DFT results

According to BEEF-vdW, CoRuPd₂Si₂ [P-4m2] (remark: doubtful: it includes the strain energy of another functional's geometry) has a mixing energy relative to CoPdSi and RuPdSi in the P4/nmm structure of -11.59 meV/atom.